First-principles data

Within B3LYP-D4/C-PCM with no outer waters, [Pt(C$_2$H$_6$NO)(H$_2$O)$_2$]+ in aqueous media (square planar, singlet, ligand bound by 1 alcohol O and 1 amine N; ligand, in any protonation state: ethanolamine) is found to have a bond length between Pt and the ligand's alcohol O of 1.982 Å, a length of the bond between Pt and the amine N of the ligand of 2.026 Å, a min. Pt–water bond length of 2.103 Å and a longest Pt–O(H2O) bond of 2.112 Å.